DFT results

## (101) surface of α-cristobalite SiO2 with 4.9 Q³ silanols/nm², band of the bend of CH bonded to two C and Ir (the highest in wavenumber of 5 such; 3 modes per cell) at the reacting site after the step O-H* + Ir(MeCp)(chd) → O-Ir(chd)* + MeCpH (chd = 1,3-cyclohexadiene), cell area 1.6 nm²
DFT (PBEsol) results
remark: not checked against measurements; the product may have lower forms; rough, from few k-points
total in-plane IR intensity per cell (both components added): 9.0 km/mol